DFT results

Formula & Space group & Theory & Maximum local magnetic moment [μB] & Magnetization [T] & Lowest energy among non-FM spin configurations, referenced to FM [meV per magnetic atom] \\
\hline
YMn2O4 & P-1, No. 2 & DFT-r2SCAN & 3.98 & 0.00 & -43 \\